Calculated properties

The band of the bend of OH bonded to Si (mixed with the Si-O stretch of OH bonded to Si; the higher in wavenumber of 2 such; one mode per cell) at the reacting site before the step O-H* + O-HfCl3* → (O)2HfCl2* + HCl (earlier: HfCl4 binds at O-H and loses Cl as HCl) on amorphous SiO₂ with a surface OH density of 4.1 nm⁻² (in-plane cell area of 1.5 nm²) was studied in r²SCAN+rVV10 (remark: one small patch, and a learned potential made the glass), where its portion of the band attributable to the stated motion equals 63 %.